Ag at the Σ13 (431)[-111] symmetric tilt grain boundary in bcc Mo, most favorable segregation site, 1 solute per 1.01 nm²
functional: r2SCAN meta-GGA
distance between the silver solute and its closest molybdenum neighbor: 2.74 Å
q_Bader of the Ag solute: -0.46 e
volume of the Voronoi polyhedron around the Ag solute: 18.6 Å³